r²SCAN predicts that substitutional N solute on the Si site at a coherent (111) twin boundary in Si (Fd-3m) (charge state 0, with its electron or hole retained, as under heavy doping) has a magnetic moment of N (on the site nearest the fault plane) of 0.06 μB and a magnetic moment of N (far from the fault) of 0.06 μB.
rev-vdW-DF2 gives atomic O on the Al-terminated RuAl(100) surface (the most weakly bound atom of an adsorbed layer of 5.6 O atoms/nm² (4 per cell), with the others left on the surface, most stable site) a largest displacement of a host atom (in the cell, from all its O atoms together) of 0.17 Å and a strain energy of the host lattice (in the cell, from all its O atoms together) of 1.00 eV.
HSE06 predicts that an O atom (bonded to 3 Hf at 2.01 to 2.25 Å; 0.4 Å from the defect's centre; 5.1 Å into the amorphous HfO2 from the interface) at an O vacancy (charge +2; 5.3 Å into the amorphous HfO2 from the interface) in a stack of HfO2 film on the Si(001) substrate (remark: one small model of the interface; includes a wider rearrangement of the stack; atoms move off their sites; the defect has rebonded away from its first site) has an intrinsic-atomic-orbital (IAO) charge of O (ground state) of -0.75 e.
r²SCAN predicts that Al on Si's site with added H near the interface of nitrided SiO2 on the polar faces of 4H-SiC (interface 1 of nitrided SiO2 on Si-face 4H-SiC (0001), 0.5 Å into the 4H-SiC) (remark: one site in one model; a metastable level in HSE06; its depth differs with its charge; the same calculation in HSE06 missed its lab check) has a transition level above valence band of 4H-SiC (0/-1) of 2.19 eV.
HISS gives interstitial O in non-crystalline In-Ga oxide of metal ratio In:Ga = 1:2 (EF at the CBM, referenced to ½O2) (remark: a learned potential made the glass; not checked against measurements, and a related check on crystals missed) a standard deviation over sites of the formation energy (charge -2) of 0.34 eV.
PBEsol ΔSCF on r2SCAN geometries gives P on Si's site in HfSiO4 (I41/amd) (charge -1, atom: Si with 4 O at 1.67 to 1.71 Å and 1 P at 2.31 Å, 2.3 Å from the defect) (remark: such values missed their lab check; the frozen core may make Si's shifts 10 to 20% too large) a core-level Si 2p binding-energy shift (relative to the perfect crystal) of -0.58 eV.
r²SCAN gives Mo diffusion along the coincidence interface of Ru(0001) with Ta-terminated WC-type TaN(0001) (16:13 lattice match, 13.9° rotation, strains of 2.2% and 2.2% in TaN) (remark: this method missed its lab check; an idealized interface; metastable, as the host can rebuild around the defect) an energy of the pair of substitutional Mo and a vacancy on Ru sites above the most stable state of Mo there of 1.38 eV.
LAK on r2SCAN geometries gives an O atom (bonded to 3 In; 3.27 Å from the defect) at interstitial H (charge -1; as a hydroxyl; nearest metals Zn at 2.4 Å, In at 2.5 Å, Zn at 2.6 Å, In at 2.8 Å and In at 3.1 Å) in a-InZnO (In:Zn = 2:1) (remark: such values missed their lab check; a learned potential made the glass; metals trap two of the electrons, and in HSE06 such forms are almost never as stable as charge +1; includes a lasting rearrangement of the glass) a quadrupole coupling C_Q of ¹⁷O of 4.00 MHz.